First-principles data

| Formula | Space group | System | Method | Remark | Result |
|---|---|---|---|---|---|
| Ti₃VS₈ | Immm | - | DFT (LDA) | - | density of states within about 0.4 eV of the Fermi energy 0.509 states/eV per atom; degree of spin polarisation around E_F 16.03 %; largest local magnetic moment (spin contribution) 0.441 μB |
| AuAgCu2 | P4/mmm | neutral Cu vacancy, 32-atom cell | DFT-PBEsol | - | density of states within about 0.4 eV of the Fermi energy 0.278 states/eV per atom |
| Ti₂Pd₃ | C2/m | In substituting for Ti, substituted fraction x = 1/12 | DFT-r2SCAN | - | density of states within about 0.4 eV of the Fermi energy 0.706 states/eV per atom |
| NbO-type molybdenum mononitride | - | C substituting for N, substituted fraction x = 1/12 | DFT-r2SCAN | - | density of states within about 0.4 eV of the Fermi energy 0.357 states/eV per atom |
| MgGa3 | Pm-3m | Pb substituting for Ga, 1 in 24 | HSE12s | doubtful: the cells may differ in a second way, such as a distortion that only some of them made, so their differences needn't come from the stated change | density of states within about 0.4 eV of the Fermi energy 0.339 states/eV per atom |
| SrPd2SnAs | P4/nmm | neutral As vacancy, 30-atom cell | r²SCAN+rVV10 | - | density of states within about 0.4 eV of the Fermi energy 0.454 states/eV per atom |
| Sc₄HfN₄ | R3̄m | neutral Hf monovacancy, supercell of 36 atoms | DFT-PBEsol | - | density of states within about 0.4 eV of the Fermi energy 0.273 states/eV per atom |
| B2 IrAl | Pm3̄m | Pt substituting for Al, substituted fraction x = 1/16 | DFT-HSE06 | - | density of states within about 0.4 eV of the Fermi energy 0.166 states/eV per atom |
| Mn₃FeAl₂B₄ | Cm | - | DFT-r2SCAN | doubtful | density of states within about 0.4 eV of the Fermi energy 0.314 states/eV per atom; degree of spin polarisation around E_F 18.61 %; largest local magnetic moment (spin contribution) 1.738 μB; Mn₂AlB₂–Fe₂AlB₂ mixing energy (Cmmm endmembers as reference) -7.621 meV atom⁻¹ |
| MgAu₃Cu | C2/c | neutral Au on the Mg site, supercell of 30 atoms | DFT-HSE06 | - | density of states within about 0.4 eV of the Fermi energy 0.242 states/eV per atom |
| Ni₃Au₃InSn₅ | P3m1 | - | DFT-PBEsol | - | density of states within about 0.4 eV of the Fermi energy 0.441 states/eV per atom |
| SrAg₆Zn₆ | C2/m | - | DFT-HSE06 | - | density of states within about 0.4 eV of the Fermi energy 0.278 states/eV per atom |
| Pt₅PbSi | P4/mmm | neutral native Pb interstitial, supercell of 28 atoms | TM | - | density of states within about 0.4 eV of the Fermi energy 0.351 states/eV per atom |
| Ta₃NbV₂C₆ | P4mm | neutral C monovacancy (next to 1 Nb and 5 Ta), supercell of 48 atoms | HSEsol | - | density of states within about 0.4 eV of the Fermi energy 0.339 states/eV per atom |
| Ru₅Ni | R32 | Co substituting for Ni, substituted fraction x = 1/4 | DFT (LDA) | - | density of states within about 0.4 eV of the Fermi energy 0.990 states/eV per atom |
| Ti₅Sn₃ | P6₃/mcm | Ge substituting for Sn, substituted fraction x = 1/12 | DFT (LDA) | - | density of states within about 0.4 eV of the Fermi energy 0.946 states/eV per atom |
| CaCuO2 | P4/mmm | Pd substituting for Cu, 1 in 8 | DFT-r2SCAN | - | density of states within about 0.4 eV of the Fermi energy 0.195 states/eV per atom |
| VPdNi4 | F-43m | neutral V vacancy, 24-atom cell | DFT-HSE06 | - | density of states within about 0.4 eV of the Fermi energy 0.611 states/eV per atom |
| Nb₄InGaB₂ | P6̄m2 | Ge substituting for In, substituted fraction x = 1/4 | optB88-vdW | - | density of states within about 0.4 eV of the Fermi energy 0.344 states/eV per atom |
| Co7Al | Fm-3m | neutral B interstitial, 32-atom cell | DFT-HSE06 | doubtful: the cells may be in different spin or electronic states, so their differences needn't come from the stated change | density of states within about 0.4 eV of the Fermi energy 0.298 states/eV per atom; degree of spin polarisation around E_F -23.71 %; net magnetic moment of the simulation cell (spin only) 45.29 μB; largest local magnetic moment (spin contribution) 2.019 μB |
| Fe₂Bi₅O₁₂ | P1̄ | Se substituting for O (site 3 of 4), substituted fraction x = 1/24 | MS1 | not the ground state; doubtful: the cells may differ in a second way, such as a distortion that only some of them made, so their differences needn't come from the stated change | density of states within about 0.4 eV of the Fermi energy 0.146 states/eV per atom; degree of spin polarisation around E_F -22.77 %; largest local magnetic moment (spin contribution) 3.210 μB |
| In₂CuAu₃Sn₃ | P3m1 | - | HISS | - | density of states within about 0.4 eV of the Fermi energy 0.285 states/eV per atom |
| Sr₅Si₂As | Fmmm | - | DFT-HSE06 | - | density of states within about 0.4 eV of the Fermi energy 0.252 states/eV per atom |
| Mg₂Y₃Au₃In | Cm | Pd substituting for Au (next to 2 In, 4 Mg and 3 Y), substituted fraction x = 1/9 | HSEsol | - | density of states within about 0.4 eV of the Fermi energy 0.552 states/eV per atom |